DFT results

In6PAs5 (space group P1), neutral As vacancy (site 2 of 5), 24-atom cell by hybrid DFT (HSE06) (remark: doubtful) => net spin moment of the cell 0.000 μB, largest spin moment on one atom 0.000 μB